Compound	Symmetry	System	lab value	Theory	Remark	Result
Ru2Pt2NiAl5	P4mm	neutral Al vacancy (next to 6 Al, 4 Pt and 4 Ru), 40-atom cell	-	DFT (PBE)	-	density of states within about 0.4 eV of the Fermi energy 0.497 states/eV per atom
Fe2CoPt intermetallic	Pmm2	platinum-site nickel (NiPt) (next to 3 Co, 8 Fe and 3 Pt), sublattice concentration 1/6	-	DFT (PBE)	-	density of states within about 0.4 eV of the Fermi energy 0.763 states/eV per atom; spin polarisation near the Fermi level -52.52 %; total magnetic moment per cell 46.62 μB; max. atomic spin moment m_s 2.844 μB
RuNiAl6 intermetallic	P-6m2	ruthenium-site silver (AgRu), sublattice concentration 1/4	-	DFT (PBE)	-	density of states within about 0.4 eV of the Fermi energy 0.323 states/eV per atom
Ni2CuSn intermetallic	Amm2	-	-	r2SCAN meta-GGA	-	density of states within about 0.4 eV of the Fermi energy 0.581 states/eV per atom
Ni3Cu3Al2 intermetallic	P-4m2	neutral copper monovacancy (VCu) (next to 4 Al, 2 Cu and 6 Ni), supercell size: 32 atoms	-	DFT (PBEsol)	-	density of states within about 0.4 eV of the Fermi energy 0.388 states/eV per atom
Nb2CN	Pm	-	-	r2SCAN meta-GGA	-	density of states within about 0.4 eV of the Fermi energy 0.343 states/eV per atom
CoAgSiGe	Pmc2_1	-	-	DFT (PBEsol)	-	density of states within about 0.4 eV of the Fermi energy 0.426 states/eV per atom
L21 LuAu2In	-	neutral antisite lutetium on the gold sublattice (LuAu), supercell size: 32 atoms	-	rSCAN	-	density of states within about 0.4 eV of the Fermi energy 0.355 states/eV per atom
ZrSeTe	P3m1	neutral hydrogen at an interstitial site (H_i), supercell size: 27 atoms	-	DFT-LDA	-	density of states within about 0.4 eV of the Fermi energy 0.241 states/eV per atom
LiMg2Pt intermetallic	R-3m	platinum-site palladium (PdPt), 25% Pd doping, +2% biaxial strain in the (111) plane	-	LDA+SOC	-	density of states within about 0.4 eV of the Fermi energy 0.366 states/eV per atom
indium aluminum carbide InAl3C3	P-6m2	-	-	r2SCAN meta-GGA	-	density of states within about 0.4 eV of the Fermi energy 0.212 states/eV per atom
manganese iron oxide MnFeO3	R3c	-	-	r2SCAN meta-GGA	not the ground state	density of states within about 0.4 eV of the Fermi energy 0.548 states/eV per atom; spin polarisation near the Fermi level -32.40 %; max. atomic spin moment m_s 4.057 μB
InGaTe2	P2/m	-	-	PBEsol+SOC	-	density of states within about 0.4 eV of the Fermi energy 0.433 states/eV per atom
MnPtSb	F-43m	neutral Sb-on-Mn antisite, 24-atom cell	-	DFT (PBE)	-	density of states within about 0.4 eV of the Fermi energy 0.302 states/eV per atom; spin polarisation near the Fermi level 46.19 %; total magnetic moment per cell 28.32 μB; max. atomic spin moment m_s 3.878 μB
hcp Re	-	neutral hydrogen at an interstitial site (H_i), supercell size: 48 atoms	-	r2SCAN meta-GGA	-	density of states within about 0.4 eV of the Fermi energy 0.727 states/eV per atom
titanium niobium silicide TiNbSi4	Amm2	neutral niobium monovacancy (VNb), supercell size: 30 atoms	-	vdW-DF-cx	-	density of states within about 0.4 eV of the Fermi energy 0.317 states/eV per atom
Zr8CN7	P-1	neutral native carbon interstitial (C_i), supercell size: 32 atoms	-	r2SCAN meta-GGA	-	density of states within about 0.4 eV of the Fermi energy 0.293 states/eV per atom
Al2Ni intermetallic	P-3m1	neutral hydrogen at an interstitial site (H_i), supercell size: 27 atoms	-	DFT (PBEsol)	-	density of states within about 0.4 eV of the Fermi energy 0.410 states/eV per atom
W2MoCrC4	Pmm2	-	-	WC	-	density of states within about 0.4 eV of the Fermi energy 0.245 states/eV per atom
titanium carbide Ti8C5	R-3m	neutral carbon monovacancy (VC) (site 3 of 3), supercell size: 26 atoms	-	DFT (PBEsol)	-	density of states within about 0.4 eV of the Fermi energy 0.584 states/eV per atom
SnSi5C4Ge2	P3m1	-	-	PBE+D3(BJ)	-	density of states within about 0.4 eV of the Fermi energy 0.166 states/eV per atom
sodium barium gallium phosphide NaBaGa3P4	P-43m	-	-	DFT (PBEsol)	doubtful	density of states within about 0.4 eV of the Fermi energy 0.167 states/eV per atom
ZrWCS	P-6m2	neutral sulfur monovacancy (VS) (next to 6 W), supercell size: 32 atoms	-	DFT (PBE)	-	density of states within about 0.4 eV of the Fermi energy 0.379 states/eV per atom
B2 MnZn	Pm-3m	-	Mn0.50Zn0.50 (alloy, β1, CsCl type, Pm-3m): ordered moment = 3.4 μB (for Mn, canted, total Mn moment, neutron diffraction)	DFT (PBE)	-	density of states within about 0.4 eV of the Fermi energy 0.609 states/eV per atom; max. atomic spin moment m_s 3.372 μB
TaTi2Si3C6	P3m1	N substituting for C (site 5 of 6), 16.7% N	-	DFT (PBEsol)	doubtful	density of states within about 0.4 eV of the Fermi energy 0.189 states/eV per atom
In2Ga2As3Sb	R3m	-	-	DFT (PBE)	doubtful	density of states within about 0.4 eV of the Fermi energy 0.044 states/eV per atom
Co3Ir6Ag2Cu intermetallic	Pm	-	-	r2SCAN meta-GGA	-	density of states within about 0.4 eV of the Fermi energy 0.873 states/eV per atom; spin polarisation near the Fermi level -5.85 %; max. atomic spin moment m_s 2.085 μB
platinum palladium nickel silicide Pt2PdNiSi4	Pm	-	-	r2SCAN meta-GGA	-	density of states within about 0.4 eV of the Fermi energy 0.272 states/eV per atom
La2Ir2I	P63/mmc	neutral I vacancy, 30-atom cell	-	optB88-vdW	-	density of states within about 0.4 eV of the Fermi energy 0.702 states/eV per atom
CoPt2Cu intermetallic	Pmmm	-	-	DFT (PBEsol)	-	density of states within about 0.4 eV of the Fermi energy 0.951 states/eV per atom; spin polarisation near the Fermi level -47.29 %; max. atomic spin moment m_s 1.989 μB; G_H 98.84 GPa; Young's modulus (Voigt–Reuss–Hill average) 260.5 GPa; Poisson's ratio (Hill) 0.318
Li	R-3m	-	-	PW91	-	density of states within about 0.4 eV of the Fermi energy 0.481 states/eV per atom
In2GaSb3	P3m1	Cd substituting for In (site 2 of 2), 1 in 8	-	DFT-LDA	-	density of states within about 0.4 eV of the Fermi energy 0.193 states/eV per atom